* trigonal Pt2Al3 (P-3m1, #164), free-standing [10-10] nanowire (d = 0.65 nm), 15 atoms/cell, cell formula Al9Pt6, 300 K, I ∥ wire axis: PBEsol on rescaled r²SCAN geometries (remark: not checked against measurements; partly reconstructed from the ideal cut; very sensitive to the Fermi level) ballistic Landauer conductance 3.50 G₀, area-normalized ballistic conductance 0.829 ×10¹⁵ S/m², specific ballistic conductance (G/A) divided by its bulk value 1.71, conductivity ratio σ/σ_bulk assuming equal, constant relaxation times 0.889
* cubic CoAl (Pm-3m, #221), free-standing [110] nanowire (d = 1.74 nm), 84 atoms/cell, cell formula Al42Co42, 300 K, I ∥ wire axis: RPBE on rescaled PBEsol geometries (remark: not checked against measurements) ballistic Landauer conductance 9.76 G₀, area-normalized ballistic conductance 0.309 ×10¹⁵ S/m², specific ballistic conductance (G/A) divided by its bulk value 0.737, conductivity ratio σ/σ_bulk assuming equal, constant relaxation times 0.280, majority-spin fraction of the ballistic conductance 48 %
* orthorhombic HfSi2 (Cmcm, #63), free-standing [001] nanowire (d = 0.92 nm), 15 atoms/cell, cell formula Hf5Si10, 300 K, I ∥ wire axis: RPBE on rescaled r²SCAN geometries (remark: not checked against measurements; partly reconstructed from the ideal cut) ballistic Landauer conductance 2.13 G₀, area-normalized ballistic conductance 0.242 ×10¹⁵ S/m², specific ballistic conductance (G/A) divided by its bulk value 0.565, conductivity ratio σ/σ_bulk assuming equal, constant relaxation times 0.223, majority-spin fraction of the ballistic conductance 43 %
* Ru2Si (Pnma), free-standing 0.79 nm diameter [010] nanowire, 15 atoms per repeat, as Ru10Si5, 300 K, current along the wire: RPBE on rescaled r²SCAN geometries (remark: not checked against measurements; functionals differ widely on its moments; very sensitive to the Fermi level) ballistic Landauer conductance 2.77 G₀, area-normalized ballistic conductance 0.431 ×10¹⁵ S/m², specific ballistic conductance (G/A) divided by its bulk value 0.584, conductivity ratio σ/σ_bulk assuming equal, constant relaxation times 0.393, majority-spin fraction of the ballistic conductance 60 %
* tetragonal Ru2Al3 (I4/mmm, #139), free-standing [110] nanowire (d = 0.63 nm), 10 atoms/cell, cell formula Al6Ru4, 300 K, I ∥ wire axis: RPBE on rescaled r²SCAN geometries (remark: not checked against measurements) G_ball (ΔE_F = -0.2 eV) 4.78 G₀, G_ball (ΔE_F = -0.1 eV) 4.09 G₀, G_ball (ΔE_F = +0.1 eV) 4.70 G₀, G_ball (ΔE_F = +0.2 eV) 5.66 G₀
* hexagonal NbSi2 (P6222, #180), free-standing [2-1-10] nanowire (d = 1.18 nm), 36 atoms/cell, cell formula Nb12Si24, 300 K, I ∥ wire axis: RPBE on rescaled r²SCAN geometries (remark: not checked against measurements; partly reconstructed from the ideal cut; functionals differ widely on its moments; its moments gain little, and may vanish with more k-points) G_ball (ΔE_F = -0.2 eV) 2.46 G₀, G_ball (ΔE_F = -0.1 eV) 2.02 G₀, G_ball (ΔE_F = +0.1 eV) 2.63 G₀, G_ball (ΔE_F = +0.2 eV) 2.20 G₀
* trigonal Ni2Al3 (P-3m1, #164), free-standing [2-1-10] nanowire (d = 1.15 nm), 31 atoms/cell, cell formula Al19Ni12, 300 K, I ∥ wire axis: DFT-r2SCAN (remark: not checked against measurements) G_ball (ΔE_F = -0.2 eV) 7.11 G₀, G_ball (ΔE_F = -0.1 eV) 6.19 G₀, G_ball (ΔE_F = +0.1 eV) 6.65 G₀, G_ball (ΔE_F = +0.2 eV) 6.51 G₀
* hexagonal TaSi2 (P6222, #180), free-standing [0001] nanowire (d = 0.47 nm), 8 atoms/cell, cell formula Ta3Si5, 300 K, I ∥ wire axis: PBEsol on rescaled r²SCAN geometries (remark: not checked against measurements) ballistic Landauer conductance 1.98 G₀, area-normalized ballistic conductance 0.877 ×10¹⁵ S/m², specific ballistic conductance (G/A) divided by its bulk value 2.55, conductivity ratio σ/σ_bulk assuming equal, constant relaxation times 1.57